DFT results

HSE06 on r²SCAN geometries gives a Zn atom (bonded to 3 O and 1 H; to 4 O without the defect; 1.86 Å from the defect) at an O vacancy holding two H (charge 0; as two H on metals; the missing O was bonded to 1 In and 3 Zn; nearest metals Zn at 1.9 Å, In at 2.0 Å, Zn at 2.1 Å, Zn at 2.9 Å and Zn at 3.1 Å) in amorphous InGaZnO4 of low density (4.75 g/cm³) (remark: such values missed their lab check; a learned potential made the glass) a ⁶⁷Zn NQCC (C_Q) of 28.4 MHz.
LAK on r²SCAN geometries gives a Zn atom (bonded to 4 O at 1.88 to 2.17 Å) in amorphous In-Zn mixed oxide with a molar In-to-Zn ratio of 1:3 (undefected host, quenched structure no. 1) (remark: such values missed their lab check; a learned potential made the glass; the sign means little, as η is near 1) a ⁶⁷Zn NQCC (C_Q) of -35.2 MHz.
HSE06 on r²SCAN geometries predicts that a Zn atom (bonded to 3 O; to 4 O without the defect; 2.92 Å from the defect) at an O vacancy (charge +2; the missing O was bonded to 1 Ga and 3 Zn; nearest metals Ga at 2.1 Å, Zn at 2.4 Å, Zn at 2.4 Å, Zn at 2.6 Å and Zn at 2.9 Å) in amorphous phase of In-Ga-Zn-O with 1:3:6 cation stoichiometry (remark: such values missed their lab check; a learned potential made the glass; includes a lasting rearrangement of the glass) has a ⁶⁷Zn NQCC (C_Q) of 41.4 MHz.
LAK on r²SCAN geometries gives a Zn atom (bonded to 4 O at 1.95 to 2.01 Å) in amorphous phase of In-Ga-Zn-O with 2:2:1 cation stoichiometry (undefected host, quenched structure no. 5) (remark: such values missed their lab check; a learned potential made the glass) a ⁶⁷Zn NQCC (C_Q) of 19.4 MHz.